Computed values

Task: estimate the PBEsol result for Mg2Cd2Se3Te (P3m1).
Answer: bulk modulus 46 GPa

Q: What does MACE-MPA-0+D3(BJ) (machine-learned potential) give for YAl3O6 (R-3)?
A: The bulk modulus is 172 GPa.

Task: estimate the SevenNet-0 (machine-learned potential) result for MgInAlO4 (R3m).
Answer: bulk modulus 153 GPa

Task: estimate the SevenNet-l3i5 (machine-learned potential) result for Sr2ZrSnO6 (P4/mmm).
Answer: bulk modulus 150 GPa